Q: What does PBE+D3(BJ) give for SbAsO₄ (P2₁/m) (remark: doubtful)?
A: The mean nearest-neighbour (NN) distance of arsenic for a coordination number of 4 is 1.722 Å.

Task: estimate the PBEsol result for arsenopyrite FeAsS.
Answer: mean nearest-neighbour (NN) distance of arsenic for a coordination number of 4 2.373 Å

Q: What does r2SCAN give for GaAl₃PSbAs₂ (Pm)?
A: The mean nearest-neighbour (NN) distance of arsenic for a coordination number of 4 is 2.478 Å and the mean nearest-neighbour (NN) distance of antimony for a coordination number of 4 is 2.614 Å.

Task: estimate the PBEsol result for Ga2Al2As3P (Fmm2).
Answer: mean nearest-neighbour (NN) distance of arsenic for a coordination number of 4 2.451 Å